Simulation summary

| Compound | Space group | System | Theory | Remark | Result | measured |
|---|---|---|---|---|---|---|
| hexagonal SiC | P$\bar{6}$m2, hexagonal | - | LAK | - | calculated band gap 2.09 eV | SiC (phase not stated): band gap 3.0 eV (300 K, hexagonal polytype, c = 15.117 A) |
| ordered GaTe$_{0.5}$Se$_{0.5}$ | - | sheet, two layers, parallel, Te over Ga | r2SCAN+D3(BJ) | doubtful | electron affinity 4.38 eV | - |
| monoclinic Cd$_3$ZnS$_2$Se$_2$ | Pm, monoclinic | - | PET-OMAD-S+D3(BJ) (machine-learned potential) | - | energy of formation -0.59 eV per atom | - |
| MoS2 | - | sheet | MS2 | - | calculated smallest direct gap 1.770 eV | - |
| monoclinic Pd$_2$AsPBr$_2$ | P2$_1$, monoclinic | - | PET-OMAD-S (machine-learned potential) | doubtful: it relaxed to a cell whose proportions differ from the given one's by over 8% | energy of formation -0.22 eV per atom | - |
| hexagonal CoIr | P$\bar{6}$m2, hexagonal | 1 + 1 superlattice | DFT (PBEsol) | not the ground state; doubtful | net moment 0.86 μB per atom | - |
| Zn4TeSSe2 | P3m1 | 2 + 2 superlattice | DFT (r2SCAN) | - | energy of formation -0.77 eV per atom | - |
| monoclinic In$_2$AlGaN$_4$ | Pm, monoclinic | 1 + 1 superlattice | DFT (PBEsol) | - | volume 13.0 Å³ per atom | - |
| PbI2 | - | sheet, two layers, parallel, I over a deeper I | r2SCAN+D3(BJ) | - | lattice constant a 4.579 Å; mean distance to the nearest neighbour 3.244 Å; height between the outermost atoms 10.88 Å; spacing of the two layers' centres 7.122 Å | - |
| Y$_2$Te$_2$Se | - | sheet, two layers, parallel, Te over Te | r2SCAN+D3(BJ)-ATM | - | ionization potential 6.15 eV | - |
| Fe2MnCoPd2Ni2 | Pmmm | 1 + 1 superlattice | LAK | - | density of states within about 0.4 eV of the Fermi level 0.542 states/eV per atom; spin polarisation near the Fermi level -53.92 %; largest spin moment on one atom 3.726 μB | - |
| hexagonal YFeCuNi$_3$ | P$\bar{6}$m2, hexagonal | - | DFT (r2SCAN) | - | density of states within about 0.4 eV of the Fermi level 0.639 states/eV per atom; spin polarisation near the Fermi level -44.75 %; largest spin moment on one atom 2.857 μB | - |